Relaxed structures from a DFT study of Cr on Si's site at the 30° Shockley partial in Si (Fd-3m)

They can include metastable forms and reference structures, such as a clean host or a free molecule. Learned potentials proposed many of the starting structures, and made any amorphous part.

The defect in the dipole's cell (CrSi575, net moment 2 μB), relaxed in r2SCAN:
576
Lattice="20.5541 -18.8822 0.9265 19.5229 18.8822 -0.7957 0 0 15.3992" pbc="T T T"
Si 11.993 9.028 -0.316
Si 27.572 9.816 -0.269
Si 25.389 6.668 -0.165
Si 25.365 9.017 -0.182
Si 14.228 9.823 -0.212
Si 14.246 12.197 -0.206
Si 16.555 3.531 -0.079
Si 23.234 3.527 -0.055
Si 16.502 5.888 -0.15
Si 23.178 5.881 -0.117
Si 18.728 6.668 -0.119
Si 18.707 9.025 -0.141
Si 20.931 9.806 -0.134
Si 20.937 12.163 -0.113
Si 23.158 12.948 -0.136
Si 16.491 12.963 -0.131
Si 16.541 15.323 -0.071
Si 23.191 15.304 -0.075
Si 21.026 2.739 -0.035
Si 18.786 16.11 -0.035
Si 12.383 -0.412 0.143
Si 18.927 -0.398 0.089
Si 14.557 0.388 0.073
Si 21.135 0.386 0.075
Si 19.054 -2.751 0.186
Si 12.424 -2.779 0.266
Si 25.755 -2.755 0.276
Si 28.087 -6.669 0.415
Si 10.289 -6.036 0.432
Si 10.285 -3.727 0.434
Si 30.322 -5.848 0.517
Si 30.328 -3.46 0.469
Si 8.05 -6.733 0.55
Si 5.875 -2.774 0.665
Si 32.591 -2.703 0.808
Si 5.951 -0.393 0.838
Si 3.786 0.408 0.923
Si 39.505 -0.401 1.028
Si 37.297 0.4 1.052
Si 32.783 -0.35 1.206
Si 4.062 2.762 1.154
Si 6.331 3.527 1.239
Si 6.376 5.891 1.318
Si 33.108 3.612 1.42
Si 33.131 5.949 1.473
Si 8.626 6.643 1.52
Si 28.697 6.728 1.622
Si 28.687 9.063 1.637
Si 10.876 9.835 1.584
Si 9.185 -0.624 1.715
Si 10.952 2.692 1.682
Si 30.9 2.881 1.675
Si 13.138 5.878 1.683
Si 15.356 9.034 1.726
Si 13.177 3.515 1.766
Si 26.547 3.547 1.817
Si 19.846 5.881 1.816
Si 26.505 5.9 1.755
Si 15.368 6.671 1.757
Si 22.064 6.663 1.808
Si 22.039 9.017 1.789
Si 17.589 9.812 1.778
Si 24.255 9.798 1.752
Si 24.253 12.148 1.772
Si 17.603 12.172 1.796
Si 19.833 12.954 1.819
Si 17.686 2.744 1.871
Si 24.351 2.745 1.877
Si 19.904 3.526 1.879
Si 19.881 15.312 1.881
Si 22.108 16.106 1.871
Si 15.606 -0.399 2.047
Si 22.267 -0.402 2.006
Si 28.814 -0.383 2.016
Si 11.247 0.366 2.038
Si 17.814 0.392 2.013
Si 24.465 0.391 1.987
Si 17.953 -16.12 2.077
Si 20.181 -15.324 2.065
Si 20.235 -12.966 2.142
Si 20.18 -3.537 2.122
Si 15.729 -2.753 2.132
Si 22.397 -2.755 2.133
Si 15.819 -12.157 2.196
Si 22.465 -12.182 2.163
Si 15.821 -9.808 2.225
Si 22.484 -9.823 2.197
Si 18.037 -9.026 2.19
Si 24.717 -9.045 2.247
Si 18.016 -6.673 2.181
Si 24.708 -6.683 2.23
Si 13.573 -5.904 2.241
Si 20.233 -5.891 2.174
Si 13.53 -3.551 2.193
Si 26.902 -3.534 2.24
Si 11.388 -9.062 2.346
Si 26.939 -5.897 2.311
Si 9.169 -2.884 2.325
Si 29.125 -2.713 2.324
Si 30.879 0.616 2.272
Si 29.201 -9.857 2.407
Si 11.376 -6.725 2.369
Si 31.451 -6.665 2.47
Si 6.942 -5.958 2.495
Si 6.959 -3.619 2.54
Si 33.697 -5.902 2.647
Si 33.741 -3.537 2.709
Si 7.25 0.363 2.692
Si 36.008 -2.771 2.796
Si 2.709 -0.406 2.834
Si 0.517 0.399 2.868
Si 36.277 -0.414 2.994
Si 34.113 0.392 3.049
Si 7.476 2.703 3.148
Si 34.198 2.768 3.287
Si 32.029 6.722 3.419
Si 9.747 3.429 3.537
Si 9.753 5.821 3.479
Si 11.994 9.025 3.535
Si 29.794 3.723 3.565
Si 29.789 6.031 3.552
Si 11.989 6.645 3.581
Si 14.233 9.809 3.643
Si 27.579 9.82 3.587
Si 14.322 2.736 3.733
Si 27.659 2.77 3.741
Si 16.496 5.888 3.702
Si 23.184 5.884 3.735
Si 18.723 6.667 3.732
Si 25.393 6.677 3.686
Si 18.705 9.026 3.709
Si 25.368 9.027 3.67
Si 20.93 9.808 3.715
Si 14.256 12.176 3.656
Si 20.941 12.167 3.736
Si 16.496 12.952 3.727
Si 23.165 12.951 3.713
Si 21.031 2.743 3.817
Si 16.548 3.529 3.773
Si 23.239 3.53 3.797
Si 16.551 15.311 3.792
Si 23.209 15.309 3.772
Si 18.79 16.105 3.822
Si 18.961 -0.395 3.937
Si 21.165 0.39 3.928
Si 27.701 0.404 3.912
Si 21.273 -16.117 3.98
Si 16.882 -15.312 4.028
Si 23.515 -15.324 4.012
Si 19.06 -2.749 4.037
Si 12.231 -0.428 4.049
Si 25.531 -0.4 3.952
Si 14.447 0.386 3.954
Si 16.917 -12.956 4.101
Si 23.574 -12.965 4.09
Si 19.136 -12.172 4.077
Si 19.146 -9.815 4.111
Si 21.369 -9.034 4.118
Si 21.352 -6.677 4.108
Si 16.905 -5.89 4.107
Si 23.577 -5.9 4.14
Si 16.852 -3.538 4.057
Si 23.528 -3.543 4.08
Si 12.417 -2.774 4.123
Si 25.748 -2.749 4.126
Si 25.817 -12.191 4.16
Si 12.51 -9.83 4.242
Si 25.843 -9.823 4.185
Si 14.715 -9.026 4.161
Si 14.695 -6.677 4.155
Si 28.084 -9.044 4.304
Si 28.094 -6.664 4.26
Si 10.245 -5.912 4.29
Si 10.225 -3.551 4.298
Si 30.346 -3.455 4.302
Si 8.044 -6.719 4.407
Si 30.332 -5.844 4.357
Si 5.914 -2.796 4.508
Si 32.635 -2.738 4.634
Si 6.121 -0.432 4.629
Si 3.91 0.389 4.731
Si 30.945 0.614 4.734
Si 39.512 -0.409 4.919
Si 33.006 -0.405 4.952
Si 37.332 0.399 4.96
Si 4.079 2.753 4.994
Si 6.343 3.516 5.073
Si 33.141 3.618 5.239
Si 6.384 5.885 5.159
Si 33.144 5.955 5.316
Si 30.944 2.868 5.387
Si 8.63 6.642 5.365
Si 10.875 9.838 5.433
Si 10.924 2.679 5.546
Si 13.128 5.868 5.537
Si 28.696 6.736 5.509
Si 28.688 9.069 5.506
Si 13.161 3.5 5.62
Si 26.504 5.903 5.609
Si 15.362 6.663 5.612
Si 15.354 9.028 5.584
Si 22.037 9.018 5.639
Si 17.588 9.807 5.631
Si 24.253 9.799 5.605
Si 24.247 12.147 5.628
Si 17.689 2.747 5.718
Si 24.354 2.745 5.733
Si 19.905 3.529 5.729
Si 26.55 3.549 5.663
Si 19.847 5.884 5.666
Si 22.064 6.665 5.658
Si 17.607 12.167 5.653
Si 19.837 12.953 5.67
Si 19.888 15.311 5.734
Si 22.117 16.107 5.717
Si 29.014 -0.351 5.754
Si 17.836 0.395 5.841
Si 17.961 -16.115 5.933
Si 20.186 -15.317 5.921
Si 15.638 -0.399 5.856
Si 22.266 -0.401 5.884
Si 24.467 0.393 5.876
Si 20.238 -12.959 5.995
Si 15.83 -12.151 6.041
Si 22.467 -12.174 6.016
Si 22.488 -9.814 6.047
Si 18.041 -9.023 6.041
Si 18.017 -6.67 6.035
Si 20.234 -5.889 6.027
Si 13.536 -3.553 6.042
Si 20.181 -3.535 5.975
Si 15.735 -2.753 5.974
Si 22.398 -2.754 5.986
Si 11.091 0.347 5.989
Si 15.825 -9.802 6.075
Si 24.722 -9.035 6.098
Si 24.718 -6.671 6.078
Si 13.578 -5.905 6.084
Si 26.926 -3.513 6.08
Si 11.389 -9.061 6.171
Si 11.38 -6.726 6.17
Si 26.953 -5.881 6.156
Si 29.162 -2.69 6.155
Si 29.202 -9.858 6.254
Si 31.448 -6.661 6.32
Si 9.142 -2.873 6.304
Si 6.935 -5.96 6.357
Si 6.941 -3.622 6.423
Si 33.698 -5.913 6.5
Si 33.747 -3.552 6.563
Si 2.768 -0.405 6.648
Si 7.085 0.392 6.645
Si 36.005 -2.772 6.651
Si 0.573 0.398 6.706
Si 36.226 -0.409 6.868
Si 34.052 0.425 6.903
Si 9.139 -0.62 6.957
Si 7.446 2.721 7.018
Si 34.18 2.784 7.138
Si 9.745 5.827 7.333
Si 32.037 6.727 7.262
Si 9.731 3.439 7.393
Si 29.859 3.579 7.379
Si 29.835 5.93 7.385
Si 11.984 6.648 7.432
Si 11.992 9.028 7.385
Si 27.571 9.819 7.444
Si 25.388 6.671 7.538
Si 25.364 9.02 7.521
Si 14.23 9.816 7.498
Si 14.251 12.186 7.518
Si 14.334 2.736 7.58
Si 27.68 2.777 7.584
Si 16.553 3.533 7.622
Si 23.237 3.529 7.649
Si 16.501 5.89 7.553
Si 23.178 5.882 7.587
Si 18.726 6.669 7.583
Si 18.705 9.026 7.562
Si 20.93 9.808 7.568
Si 20.936 12.165 7.591
Si 23.156 12.949 7.567
Si 16.495 12.956 7.578
Si 16.549 15.315 7.648
Si 23.189 15.306 7.629
Si 27.903 0.437 7.713
Si 21.028 2.741 7.669
Si 18.793 16.107 7.674
Si 21.285 -16.117 7.828
Si 12.38 -0.411 7.843
Si 18.931 -0.396 7.798
Si 25.679 -0.392 7.778
Si 14.553 0.389 7.774
Si 21.141 0.388 7.789
Si 16.875 -15.312 7.88
Si 23.526 -15.326 7.855
Si 23.58 -12.966 7.935
Si 19.137 -12.17 7.929
Si 16.846 -3.534 7.909
Si 23.544 -3.532 7.926
Si 19.055 -2.749 7.888
Si 16.916 -12.955 7.951
Si 25.823 -12.196 8.005
Si 19.149 -9.813 7.961
Si 25.846 -9.826 8.033
Si 14.712 -9.028 8.011
Si 21.373 -9.03 7.969
Si 14.686 -6.679 8.007
Si 21.36 -6.672 7.957
Si 16.898 -5.888 7.958
Si 23.588 -5.891 7.988
Si 12.423 -2.779 7.966
Si 25.773 -2.746 7.971
Si 12.497 -9.811 8.09
Si 28.093 -6.664 8.109
Si 10.288 -6.034 8.134
Si 10.283 -3.725 8.134
Si 28.085 -9.045 8.152
Si 30.328 -5.839 8.21
Si 30.339 -3.446 8.152
Si 8.049 -6.73 8.258
Si 5.874 -2.774 8.368
Si 32.626 -2.757 8.482
Si 5.946 -0.393 8.544
Si 3.78 0.408 8.632
Si 32.981 -0.429 8.786
Si 39.537 -0.406 8.757
Si 37.343 0.397 8.804
Si 4.06 2.762 8.856
Si 6.33 3.527 8.94
Si 6.375 5.892 9.018
Si 33.14 3.614 9.109
Si 33.143 5.952 9.163
Si 8.625 6.645 9.22
Si 30.94 2.869 9.327
Si 28.715 6.701 9.328
Si 28.696 9.045 9.342
Si 10.874 9.84 9.282
Si 9.183 -0.624 9.414
Si 10.95 2.693 9.381
Si 13.137 5.879 9.383
Si 15.354 9.034 9.436
Si 13.175 3.516 9.466
Si 26.563 3.546 9.511
Si 19.845 5.882 9.517
Si 26.514 5.898 9.453
Si 15.367 6.671 9.461
Si 22.063 6.664 9.51
Si 22.038 9.017 9.49
Si 17.587 9.812 9.483
Si 24.255 9.799 9.455
Si 24.253 12.148 9.474
Si 17.601 12.173 9.507
Si 19.832 12.955 9.524
Si 31.068 0.57 9.559
Si 17.685 2.744 9.57
Si 24.367 2.744 9.575
Si 19.903 3.527 9.58
Si 19.879 15.312 9.592
Si 22.106 16.106 9.577
Si 15.602 -0.4 9.747
Si 22.307 -0.399 9.708
Si 28.942 -0.389 9.736
Si 11.245 0.367 9.738
Si 17.809 0.392 9.714
Si 24.527 0.392 9.685
Si 17.959 -16.117 9.783
Si 20.186 -15.321 9.768
Si 20.238 -12.963 9.844
Si 20.187 -3.533 9.821
Si 15.728 -2.753 9.832
Si 22.408 -2.752 9.832
Si 15.83 -12.153 9.893
Si 22.469 -12.179 9.864
Si 15.826 -9.805 9.924
Si 22.488 -9.819 9.896
Si 18.042 -9.023 9.889
Si 24.721 -9.041 9.946
Si 18.021 -6.67 9.88
Si 24.714 -6.678 9.928
Si 13.572 -5.905 9.941
Si 20.239 -5.887 9.874
Si 13.529 -3.552 9.893
Si 26.919 -3.53 9.931
Si 11.39 -9.064 10.046
Si 26.948 -5.895 10.008
Si 9.168 -2.883 10.025
Si 29.152 -2.729 10.034
Si 29.2 -9.855 10.106
Si 11.376 -6.726 10.069
Si 31.445 -6.659 10.172
Si 6.942 -5.957 10.199
Si 6.959 -3.618 10.243
Si 33.688 -5.888 10.36
Si 33.718 -3.517 10.441
Si 7.251 0.364 10.392
Si 35.992 -2.765 10.502
Si 2.707 -0.407 10.551
Si 0.514 0.398 10.599
Si 36.229 -0.407 10.713
Si 34.034 0.382 10.791
Si 7.476 2.704 10.848
Si 34.185 2.757 10.993
Si 32.038 6.71 11.115
Si 9.747 3.431 11.237
Si 9.753 5.822 11.179
Si 11.991 9.029 11.235
Si 29.853 3.637 11.3
Si 29.817 5.97 11.25
Si 11.988 6.648 11.281
Si 14.227 9.82 11.348
Si 27.585 9.808 11.287
Si 14.321 2.736 11.432
Si 27.675 2.781 11.443
Si 16.496 5.885 11.403
Si 23.187 5.881 11.432
Si 18.722 6.666 11.432
Si 25.398 6.672 11.384
Si 18.705 9.024 11.41
Si 25.371 9.023 11.369
Si 20.93 9.808 11.416
Si 14.243 12.192 11.367
Si 20.942 12.166 11.438
Si 16.486 12.963 11.431
Si 23.165 12.95 11.414
Si 21.035 2.741 11.513
Si 16.547 3.527 11.473
Si 23.244 3.527 11.493
Si 16.531 15.324 11.502
Si 23.211 15.308 11.473
Si 18.774 16.108 11.527
Si 18.965 -0.396 11.629
Si 21.172 0.389 11.615
Si 21.269 -16.117 11.686
Si 16.87 -15.316 11.73
Si 23.512 -15.324 11.715
Si 19.062 -2.75 11.734
Si 12.229 -0.429 11.748
Si 25.598 -0.411 11.658
Si 14.443 0.386 11.653
Si 27.791 0.418 11.657
Si 16.914 -12.96 11.803
Si 23.572 -12.965 11.792
Si 19.134 -12.172 11.778
Si 19.146 -9.815 11.811
Si 21.371 -9.032 11.818
Si 21.356 -6.674 11.807
Si 16.905 -5.892 11.806
Si 23.585 -5.896 11.839
Si 16.852 -3.54 11.756
Si 23.539 -3.537 11.778
Si 12.417 -2.775 11.823
Si 25.772 -2.76 11.829
Si 25.815 -12.192 11.86
Si 12.508 -9.838 11.939
Si 25.841 -9.826 11.886
Si 14.714 -9.032 11.86
Si 14.694 -6.682 11.854
Cr 30.354 0.809 11.909
Si 28.08 -9.048 12.004
Si 28.087 -6.67 11.962
Si 10.246 -5.914 11.99
Si 10.226 -3.553 11.997
Si 30.337 -3.47 12.02
Si 8.047 -6.727 12.106
Si 30.319 -5.852 12.063
Si 5.915 -2.793 12.209
Si 32.568 -2.625 12.321
Si 6.127 -0.431 12.331
Si 3.918 0.39 12.436
Si 32.562 -0.212 12.542
Si 39.462 -0.406 12.636
Si 37.26 0.399 12.69
Si 4.08 2.753 12.695
Si 6.344 3.517 12.774
Si 33.11 3.602 12.948
Si 6.384 5.885 12.859
Si 33.134 5.941 13.018
Si 8.63 6.643 13.065
Si 10.874 9.84 13.134
Si 10.924 2.679 13.246
Si 30.949 2.761 13.187
Si 13.128 5.868 13.236
Si 28.711 6.7 13.204
Si 28.695 9.043 13.198
Si 13.161 3.5 13.319
Si 26.508 5.893 13.305
Si 15.361 6.663 13.31
Si 15.353 9.027 13.281
Si 22.039 9.016 13.337
Si 17.587 9.808 13.33
Si 24.254 9.796 13.302
Si 24.25 12.145 13.326
Si 17.605 12.169 13.349
Si 17.69 2.745 13.415
Si 24.356 2.743 13.427
Si 19.906 3.527 13.425
Si 26.555 3.54 13.374
Si 19.848 5.881 13.363
Si 22.065 6.663 13.354
Si 19.836 12.953 13.368
Si 19.886 15.312 13.43
Si 22.116 16.106 13.415
Si 17.835 0.392 13.533
Si 17.941 -16.117 13.64
Si 20.171 -15.321 13.623
Si 15.637 -0.401 13.551
Si 22.268 -0.404 13.566
Si 29.068 -0.344 13.62
Si 24.472 0.389 13.561
Si 20.23 -12.963 13.697
Si 15.82 -12.159 13.742
Si 22.461 -12.177 13.716
Si 22.485 -9.817 13.747
Si 18.037 -9.027 13.741
Si 18.016 -6.674 13.733
Si 20.234 -5.892 13.725
Si 13.536 -3.557 13.741
Si 20.181 -3.537 13.672
Si 15.734 -2.755 13.672
Si 22.399 -2.757 13.683
Si 11.094 0.348 13.689
Si 15.821 -9.81 13.775
Si 24.719 -9.039 13.798
Si 24.714 -6.675 13.78
Si 13.577 -5.909 13.783
Si 26.924 -3.521 13.793
Si 11.39 -9.07 13.869
Si 11.38 -6.733 13.869
Si 26.949 -5.889 13.861
Si 29.158 -2.698 13.879
Si 29.201 -9.857 13.955
Si 31.44 -6.66 14.023
Si 9.144 -2.874 14.003
Si 6.937 -5.961 14.052
Si 6.943 -3.623 14.12
Si 33.673 -5.861 14.194
Si 33.693 -3.477 14.25
Si 35.962 -2.746 14.35
Si 2.764 -0.406 14.343
Si 7.093 0.393 14.343
Si 0.566 0.398 14.398
Si 36.031 -0.374 14.559
Si 33.775 0.437 14.577
Si 9.143 -0.621 14.658
Si 7.448 2.722 14.718
Si 34.14 2.773 14.851
Si 9.747 5.828 15.033
Si 32.027 6.716 14.967
Si 9.733 3.44 15.093
Si 29.844 3.56 15.113
Si 29.826 5.914 15.105
Si 11.985 6.648 15.131
Si 14.335 2.735 15.278
Si 27.662 2.758 15.299
Si 27.802 0.408 15.432
Si 21.281 -16.118 15.525
Si 25.605 -0.405 15.488
Si 16.845 -15.323 15.585
Si 23.523 -15.327 15.553
Si 23.578 -12.967 15.635
Si 19.124 -12.178 15.629
Si 16.844 -3.537 15.607
Si 23.531 -3.542 15.628
Si 16.901 -12.965 15.653
Si 25.821 -12.198 15.704
Si 19.142 -9.82 15.661
Si 25.843 -9.829 15.733
Si 14.707 -9.033 15.711
Si 21.367 -9.036 15.669
Si 14.684 -6.683 15.707
Si 21.353 -6.679 15.657
Si 16.895 -5.891 15.657
Si 23.579 -5.9 15.689
Si 12.494 -9.82 15.791
Si 28.082 -9.048 15.854
